- Ti6BSb2 [P-62m, no. 189]: TM density of states within about 0.4 eV of the Fermi level 0.651 states/eV per atom
- Y-Rh-Ga compound Y2RhGa6 [P-3, no. 147], neutral rhodium antisite on the yttrium site, periodic cell with 27 atoms: DFT-PBEsol density of states within about 0.4 eV of the Fermi level 0.471 states/eV per atom